With RPBE//rev-vdW-DF2, we obtain for the reaction Mo(N(CH3)2)4* → Mo(CH3NCH2)(N(CH3)2)3* + H* on Si-terminated tetragonal MoSi2(112) precovered with 4.8 CH3 per nm² (A = 1.65 nm²) (remark: the barrier may be too high, as the path starts above the reactants' lowest state) an energy of the activated complex relative to the reactant in the gas phase of 4.05 eV. With r²SCAN+rVV10, we obtain for the reaction O-GeH3* + H2O → O-GeH2(OH)* + H2 (co-reactant's ligand exchange; following O-H* + Ge2H6 → O-GeH3* + GeH4; the grafted Ge is bonded to one O of the surface; GeH3 = germyl) on low-cristobalite SiO2(101) carrying 4.9 single (Q³) SiOH groups per 100 Å² (simulation cell of area 1.63 nm²) (remark: charges from the smooth valence density) a net charge on the reacting Ge atom from Bader analysis of the transition state of 1.84 e.